DFT results

diffusion Monte Carlo on cohesion (with LDA's fixed nodes, against r²SCAN) gives BeB$_2$ (space group F$\bar{4}$3m, cubic) a ΔE$_{coh}$ (DMC − DFT) of -0.31 eV atom⁻¹.

r²SCAN+rVV10 gives Sm$_2$ZrN$_2$S$_2$ (space group R$\bar{3}$m, rhombohedral) an elastic shear modulus of 29 GPa and a Young's modulus (Y) of 75 GPa.

r²SCAN predicts that Tl$_2$FeS$_5$ (space group C2, monoclinic) has a net spin moment of 0.00 μ_B/atom.

PBE gives LuOs$_2$Si (space group R$\bar{3}$m, rhombohedral) a density of 14.57 g/cc, an E$_{hull}$ (compound itself excluded from the hull) of 109 meV per atom, a crystal binding energy relative to isolated atoms of 6.82 eV atom⁻¹ and a N(E$_F$) of 1.00 per eV per atom.